| Formula | Symmetry | System | Theory | Theoretical band gap [eV] |
|---|---|---|---|---|
| BiLi2PO6 | No. 83 | at 6 gigapascals | DFT (PBE) | 0.00 |
| ZnMg2O3 | No. 139 | +1.6% biaxial strain in (001), no Poisson relaxation | PBE0@PBE | 4.89 |